MS2 predicts that K3NaC4N4 (Fmm2, #42) (remark: doubtful: it includes the strain energy of another functional's geometry) has an enthalpy of mixing ΔH_mix from the Pmmn end members NaCN and KCN of 9.523 meV atom⁻¹.